Formula; Space group; Theory; Result
Ca3ZnAl3Si2; P-62m; DFT-r2SCAN; "PDOS(EF) of calcium 3d orbitals per eV per atom of Ca 0.30; PDOS(EF) of zinc 3d orbitals per eV per atom of Zn 0.023; PDOS(EF) of aluminum 3p orbitals per eV per atom of Al 0.31; PDOS(EF) of silicon 3p orbitals per eV per atom of Si 0.22"
BaYPd2; P4/mmm, no. 123; DFT-r2SCAN; ΔEf -0.72 eV per atom